Simulation summary

compound  method  remark  result
Fm-3m K2PdCl6(100) on C2/c SrSiO3(10-1)  r²SCAN+rVV10  -  work of separation W_sep 0.50 J/m^2; shortest film–substrate distance 2.62 angstrom; interface dipole potential -1.49 eV
iron(110)/hafnium trisulfide (001) stack  r²SCAN+rVV10  this method failed a lab check: work of separation  work of separation W_sep 2.01 J/m^2